* Zn_1 on monolayer WS<sub>2</sub>, unreacted with the surface: PBEsol (remark: the same calculation in r2SCAN+rVV10 missed its lab check) atomic binding energy to the surface, referenced to the atom in vacuum (positive if bound) 0.12 eV
* gas-phase dissociative electron attachment e⁻ + Ti(GeH3)(NMe2)3 → Ti(GeH3)(NMe2)2⁻ + NMe2: ωB97M-V//ωB97X-D3(BJ) (remark: not checked against measurements) thermodynamic threshold energy at 0 K 2.51 eV
* amorphous In-Zn oxide (In:Zn = 1:1), O atom (bonded to 3 In and 1 Zn; 2.99 Å from the defect) at an O vacancy holding two H (charge 0; as two H on metals; the missing O was bonded to 3 In and 1 Zn; nearest metals Zn at 1.9 Å, In at 2.1 Å, In at 2.2 Å, In at 2.8 Å and In at 3.0 Å): r2SCAN (remark: such values missed their lab check; a learned potential made the glass) ¹⁷O quadrupolar coupling constant C_Q -1.55 MHz, η<sub>Q</sub> 0.62
* amorphous ternary oxide containing indium and zinc in a mole ratio of 1 to 5, Zn atom (bonded to 4 O; 2.41 Å from the defect) at interstitial H (charge -1; as a hydroxyl; nearest metals Zn at 2.4 Å, Zn at 2.4 Å, Zn at 2.6 Å, Zn at 2.8 Å and In at 2.9 Å): r2SCAN (remark: not checked against measurements; a learned potential made the glass; it may ionize in a larger cell; metals trap two of the electrons, and in HSE06 such forms are almost never as stable as charge +1; without the cell's charged background, about 0.2 eV higher per unit of positive charge; with the core hole its sign may differ) initial-state Zn 1s core-level binding energy shift relative to the Zn average in the defect-free film 0.11 eV, Zn 1s BE shift (initial state only, same atom, defective minus pristine) 0.27 eV
* a-HfO<sub>2</sub> functionalized with OH at 6.7 groups/nm², surface O atom (bonded to 2 Hf, and to Si of the adsorbate; 1.3 Å below the adsorbate-free surface's top heavy atom) beside intact adsorbed SiMe2Cl2, coverage 0.84 × 10¹⁴ cm⁻²: r²SCAN ΔSCF on r²SCAN+rVV10 geometries (remark: its lab check passed, but had no case like this; one small patch, and a learned potential made the glass; at best metastable, as a reacted form is lower; a bond of the surface opens) BE(O 1s) relative to E<sub>vac</sub> of the surface prior to adsorption (single-line experimental calibration) 535.74 eV, O 1s relative binding energy (substrate line set to zero) 1.39 eV, initial-state contribution to the O 1s core-level shift relative to the substrate peak 0.84 eV, relaxation contribution to the O 1s chemical shift with respect to the substrate peak 0.55 eV
* amorphous phase of In-Ga-Zn-O with 5:1:6 cation stoichiometry, In atom (with a share of the trapped electrons; neighbours O at 2.13, 2.27, 2.27, 2.28 and 2.37 Å; nearest metal Zn at 2.94 Å; 2.2 Å from the defect) at an O vacancy (charge 0; the missing O was bonded to 3 In; nearest metals In at 1.5 Å, In at 2.2 Å, In at 2.6 Å, In at 3.5 Å and Zn at 3.5 Å): LAK on r²SCAN geometries (remark: such values missed their lab check, which had only other elements; a learned potential made the glass; includes a lasting rearrangement of the glass; the sign means little, as η is near 1) ¹¹⁵In quadrupolar coupling constant C_Q -239 MHz, η<sub>Q</sub> 0.95
* an O vacancy holding one H in amorphous SnO2, mean over sites: HISS + transition-state theory with r²SCAN prefactors (remark: a learned potential made the glass; not checked against measurements; in r2SCAN it would probably ionise first at some sites; leaves out hops that are too fast for the theory, which lowers the mean) log10 of the rate in Hz at 100 °C for the lowest-barrier hop that takes H off a metal and into a hydroxyl, charge +1 -0.5, log10 of the rate in Hz at 250 °C for the lowest-barrier hop that takes H off a metal and into a hydroxyl, charge +1 3.5, log10 of the rate in Hz at 400 °C for the lowest-barrier hop that takes H off a metal and into a hydroxyl, charge +1 5.7
* isolated slab of 8 cation layers cleaved from bulk Fm-3m fluorite CeO<sub>2</sub> parallel to (110), under +2% biaxial strain, clean surfaces: one-shot HSE06 on r²SCAN+rVV10 orbitals and geometries (remark: not checked against measurements; one-shot gaps come out too wide in this compound; the k-mesh can miss a band edge) electron affinity E<sub>vac</sub> − E<sub>C</sub> (bulk E<sub>C</sub>, avg. of both faces) 1.70 eV
* amorphous phase of In-Ga-Zn-O with 3:1:1 cation stoichiometry, 13 non-hydroxyl O atoms (those within 4 Å of the defect) at interstitial H (charge -1; as a hydroxyl; nearest metals Ga at 2.5 Å, In at 2.7 Å, Ga at 2.7 Å, In at 2.9 Å and Ga at 3.1 Å): r2SCAN (remark: not checked against measurements; a learned potential made the glass; it may ionize in a larger cell; metals trap two of the electrons, and in HSE06 such forms are almost never as stable as charge +1; includes a lasting rearrangement of the glass; without the cell's charged background, about 0.2 eV higher per unit of positive charge) average defect-induced change in the initial-state O 1s binding energy of the same atoms -0.07 eV
* AlN, substitutional Ga on the Al site paired with a N monovacancy, charge 0, spin 1/2, about C1 symmetry, nucleus: Al with 3 N at 1.87 to 1.90 Å, 3.13 Å from the atom with the most spin: PBEsol on HSE06 geometries ²⁷Al nuclear quadrupole coupling constant (NQCC) 11.5 MHz, spin-up minus spin-down electron count in the atom's Voronoi cell 0.136 electrons
* perovskite SrTiO<sub>3</sub> with 4 Sr replaced by Ba in a supercell of 8 formula units, one quasi-random cell, (110) film at 0% biaxial strain, space group Cc, pseudocubic axes a ≤ b: r²SCAN+rVV10 (remark: this method missed its lab check; for one orientation of the dopants; the cell is polar, so this may be a frozen ferroelectric's response; r2SCAN+rVV10 missed a lab check of how strain shifts anatase's soft mode; omits the quantum motion that keeps real SrTiO3 non-polar) soft-mode frequency along the a axis 143 cm⁻¹, soft phonon frequency for polarization along b 143 cm⁻¹, c-axis soft-mode frequency 101 cm⁻¹, fraction of the a-axis ionic permittivity due to the soft mode 0.36, fractional soft-mode contribution to ε<sub>ion</sub> along b 0.36, soft-mode fraction of the ionic dielectric tensor component ε<sub>ion</sub>,cc 0.14
* NTa<sub>2</sub> [P-3m1], freestanding 1.17-nm-thick (01-11)-oriented thin film, 15-atomic-layer slab, both surfaces Ta-terminated, unrelaxed spacing of 0.18 Å to the subsurface N layer, T = 300 K, transport along [2-1-10]: r2SCAN (remark: not checked against measurements) width-normalized ballistic conductance at ΔE<sub>F</sub> = -0.2 eV 7.01 G₀/nm, width-normalized ballistic conductance at ΔE<sub>F</sub> = -0.1 eV 8.19 G₀/nm, width-normalized ballistic conductance at ΔE<sub>F</sub> = +0.1 eV 10.4 G₀/nm, width-normalized ballistic conductance at ΔE<sub>F</sub> = +0.2 eV 10.8 G₀/nm
* β-Si<sub>3</sub>N<sub>4</sub>(0001) surface with 6.0 NH<sub>2</sub> and 6.0 NH groups per nm², etch step (*N)2SiF2 + HF(g) + NH3(g) → (*N)SiF3 + *NH + NH3(g) (HF breaking the Si-N back bond, with NH3 as the proton's relay; once the site has reacted with 1 HF; the site also has a dative bond to *NH2), 1.50 nm² surface cell: r²SCAN+rVV10 (remark: not checked against measurements) co-adsorption energy of both molecules before reaction (negative if bound) -1.44 eV, reaction energy from the separated reactants to the separated products -0.74 eV, ΔE from separated reactants to adsorbed products, prior to desorption -1.12 eV
* OZn, substitutional Na on the Zn site paired with substitutional Si on the Zn site, charge +1, C1 symmetry, local vibrational mode: the 4th highest of 4, mostly of atoms other than the defect's Si: r2SCAN (remark: its lab check passed, but had no case like this) harmonic frequency 778 cm⁻¹, harmonic LVM frequency ω with ³⁰Si instead of ²⁸Si as the defect Si atom 777 cm⁻¹
* Ge substituting for Ru at the Σ3 (111)[1-10] symmetric tilt grain boundary in CsCl-type RuAl, one solute atom per 0.62 nm²: r2SCAN (remark: not checked against measurements) lowest segregation energy, referenced to a substitutional site in bulk RuAl (negative values favour segregation) -0.93 eV
* GaN, substitutional As on the N site paired with substitutional Sc on the Ga site, charge +2, spin 1, about Cs symmetry, nucleus: As with 3 Ga at 2.39 to 2.41 Å and 1 Sc at 2.52 Å, part of the defect and with the most spin: HSE06 (remark: the isotropic part lacks core polarization; in a test radical the isotropic part was over 25% off the all-electron value) smallest-magnitude principal value of the ⁷⁵As hyperfine tensor 42.1 MHz, ⁷⁵As principal hyperfine coupling constant of intermediate magnitude 42.9 MHz, ⁷⁵As principal hyperfine coupling constant of largest magnitude -217 MHz
* amorphous phase of In-Ga-Zn-O with 2:1:3 cation stoichiometry, In atom (bonded to 5 O; 2.94 Å from the defect) at interstitial H (charge -1; as H on metal; nearest metals In at 1.9 Å, In at 2.5 Å, In at 2.5 Å, Zn at 2.5 Å and Ga at 2.7 Å): r2SCAN (remark: such values missed their lab check, which had only other elements; a learned potential made the glass; usually not the lowest form at this charge) ¹¹⁵In quadrupolar coupling constant C_Q 400 MHz, η<sub>Q</sub> 0.54
* MgZnSe2 [P-4m2], Au on Zn's site, an ordered alloy: HSE06 zero-phonon energy for electron capture at a centre of charge 0 1.91 eV, reorganization energy for electron capture by the q = 0 defect 0.28 eV, average vibrational quantum for electron capture by a centre of charge 0 28 meV, HR factor S, lower limit (e⁻ capture, charge state 0) 10.0, classical electron capture barrier for charge state 0 2.41 eV, luminescence peak if a centre of charge 0 captures an electron radiatively 1.63 eV
* magnesium- and hafnium-codoped wurtzite GaN, with 8.33% and 8.33% of cation sites occupied, respectively, (0001) film, +2% biaxial strain, Ga<sub>40</sub>Mg<sub>4</sub>Hf<sub>4</sub>N<sub>48</sub> SQS cell, homogeneous polarization switching via the h-BN-like structure: r2SCAN (remark: not checked against measurements) ferroelectric switching barrier 345.9 meV per formula unit, ΔE between final and initial polarization states, E<sub>final</sub> − E<sub>initial</sub>, with dopants kept on their original sites 2.2 meV per formula unit, ½ΔP on switching, c-axis component 117.9 μC/cm2
* Si on Ga's site with added H near the interface of SiO2 on the polar faces of GaN, Ga-face GaN(0001)/SiO<sub>2</sub>, interface no. 1, 3.3 Å on the GaN side: HISS (remark: one site in one model; not checked against measurements) dissociation energy for release of a free H atom, defect charge q = 0 in both initial and final states 1.18 eV, binding energy relative to an isolated H atom (positive if bound) with the Fermi level at the valence band maximum of GaN 3.65 eV, H removal energy referenced to the free atom at E<sub>F</sub> = (E<sub>c</sub> + E<sub>v</sub>)/2 of GaN (positive if bound) 1.62 eV, H removal energy referenced to the free atom at E<sub>F</sub> = E<sub>v</sub> + E<sub>g</sub> of GaN (positive if bound) 1.18 eV
* (100) surface of Si<sub>0.5</sub>Ge<sub>0.5</sub> with each dimer capped by OH at silicon and H at germanium, the groups alternating sides along the row, surface Si atom (bonded to O and 2 Ge, and to F of the adsorbate; 0.7 Å below the adsorbate-free surface's top heavy atom) beside reacted SF6 (split into F4S (with no bond to the surface) and 2 × F (on Si)), coverage 0.82 × 10¹⁴ cm⁻²: PBEsol ΔSCF on r²SCAN+rVV10 geometries (remark: its lab check passed, but had no case like this; one random arrangement of the alloy; other products may be lower) BE(Si 2p3/2) relative to E<sub>vac</sub> of the surface prior to adsorption (single-line experimental calibration) 105.65 eV, Si 2p3/2 relative binding energy (substrate line set to zero) 1.89 eV
* SnF4(001), reaction Sn* + 4 F* + DME(g) → Sn vacancy + SnF4(DME)(g) (DME = 1,2-dimethoxyethane) at a top Sn atom (originally bonded to 6 F), 1.65 nm² cell: RPBE//r²SCAN+rVV10 (remark: not checked against measurements) ΔE<sub>overall</sub> per atom removed 0.86 eV
* N substituting for O near the a-HfO<sub>2</sub>/a-InGaZn<sub>4</sub>O<sub>7</sub> interface, d = 1.7 Å from interface 2 into a-HfO<sub>2</sub>, local coordination 3 × Hf: r2SCAN (remark: one site in one model; one charge is only metastable; includes a wider rearrangement of the stack; not converged with the cell's size; the same calculation in HSE06 missed its lab check) thermodynamic transition level ε(+5/+4) relative to the valence band maximum of amorphous InGaZn<sub>4</sub>O<sub>7</sub> 1.47 eV, thermodynamic transition level ε(+5/-1) relative to the valence band maximum of amorphous InGaZn<sub>4</sub>O<sub>7</sub> 1.33 eV, thermodynamic transition level ε(+4/+3) relative to the valence band maximum of amorphous InGaZn<sub>4</sub>O<sub>7</sub> 2.14 eV
* free-standing SnO<sub>2</sub>(110) thin film (rutile, P42/mnm, 6 cation layers), bare 2×1 supercell of 43 Å² with 1 Ge substituting for Sn, dopants in cation layer 2 from the surface: LDA on r²SCAN+rVV10 geometries (remark: not checked against measurements) solution energy (taking up rutile GeO2 and giving off rutile SnO2) 0.580 eV per Ge, E<sub>vac</sub> offset change vs. undoped film (dopant-side face − far face) 0.07 eV
* bare GeO<sub>2</sub>(110) in the rutile structure, ordered monolayer of the amine C12H27N (R-NH2 → RNH2*, R = dodecyl): r²SCAN+rVV10 on rev-vdW-DF2 geometries (remark: not checked against measurements; sensitive to the slab's thickness; a small difference, which magnifies errors) ΔE per added molecule (2.80 → 3.74 molecules/nm², ΔE < 0 favorable) -1.7 eV
* gas-phase dissociation LaCl3(py)⁺ → LaCl2(py)⁺ (rearranged) + Cl, py: pyridine: ωB97M-V//ωB97X-D3(BJ) (remark: not checked against measurements) dissociation energy D_0 1.04 eV
* adsorbed CH<sub>3</sub>CHCHN(CH<sub>3</sub>)CH<sub>3</sub> on θ-CuAl<sub>2</sub>(101) with mixed Al/Cu termination: rev-vdW-DF2 (remark: this method missed its lab check on binding energies) harmonic Gibbs free energy of adsorption at 10 Pa and 200 °C 0.42 eV, harmonic Gibbs free energy of adsorption at 10 Pa and 300 °C 0.69 eV, harmonic Gibbs free energy of adsorption at 10 Pa and 400 °C 0.95 eV
* gas-phase ligand exchange between In(CH<sub>3</sub>)<sub>3</sub> and BBr<sub>3</sub> to form In(CH<sub>3</sub>)<sub>2</sub>Br and BBr<sub>2</sub>CH<sub>3</sub>: PBE0-D3(BJ)//ωB97X-D3(BJ) (remark: not checked against measurements) reaction enthalpy ΔH<sub>r</sub> (298 K) -132.3 kJ mol⁻¹
* NbC [Fm-3m], Ir migration by the vacancy mechanism, on Nb's site, paired with a vacancy of Nb: r2SCAN (remark: not checked against measurements; activation energies built on it missed their lab check) E<sub>m</sub> (3D) 4.34 eV, E<sub>saddle</sub>,max (solute hops) − E<sub>min</sub> (solute–vacancy pair) 2.27 eV
* Ga<sub>2</sub>O<sub>3</sub> [C2/m], (100) cleavage through a layer of interstitial H, β-Ga2O3-type, lattice b < c < a, β = 104°, H at 11.29/nm² or 2 per primitive surface cell, charge-neutral, 1.83 Å gap at the cut, O-terminated top and bottom: r²SCAN+rVV10 on r²SCAN geometries (remark: not checked against measurements; the guests' form in the crystal is probably only metastable) segregation energy per H atom from the bulk to the relaxed fracture surface (negative for an embrittler) -0.92 eV, relative change in relaxed W<sub>sep</sub> vs. the pure crystal -92.8 %, Griffith work of fracture after relaxation (both fracture surfaces together) 0.129 J/m^2
* interstitial-type O defect near the boundary of non-crystalline HfO<sub>2</sub> on non-crystalline Al<sub>2</sub>O<sub>3</sub>, z = 4.9 Å into a-Al<sub>2</sub>O<sub>3</sub> (z = 0 at interface 1), bonding neighbors: q = 0, 2 Al + 1 O, and q = -2, 3 Al: r2SCAN (remark: one site in one model; the defect moves or rebonds away from this site; not converged with the cell's size; its depth differs with its charge; the same calculation in HSE06 missed its lab check) thermodynamic transition level ε(0/-2) relative to the valence band maximum of amorphous HfO<sub>2</sub> 1.29 eV
* CHCCHCC(ads) on (Al,Co)-terminated CoAl(110) with O preadsorbed at 4.4 nm⁻², surface cell area 0.91 nm²: RPBE//rev-vdW-DF2 (remark: the same calculation in rev-vdW-DF2 missed its lab check on clean surfaces; the layer rearranges into a lower form than its reference) formation energy (reference species: CH<sub>4</sub>(g), H<sub>2</sub>(g)) 8.02 eV, change in adsorption energy relative to the clean surface (positive = weaker binding) 0.44 eV